{"compound": "GaAl2N3", "space_group": "Cm", "method": "DFT (r2SCAN)", "optical dielectric constant": 4.56, "frequency of the lowest Γ-point optical mode [1/cm]": 164, "highest phonon frequency at Γ with the non-analytical term correction [1/cm]": 871, "mean infrared-active phonon frequency [1/cm]": 614}